DFT results

Q: What does r2SCAN meta-GGA give for an O atom (bonded to 2 In and 1 Zn at 1.92 to 2.18 Å) in amorphous InGaZnO4 of low density (4.75 g/cm³) (defect-free, quenched sample 6) (remark: such values missed their lab check; a learned potential made the glass)?
A: The quadrupole coupling C_Q of ¹⁷O is 3.97 MHz and the field-gradient asymmetry η is 0.65.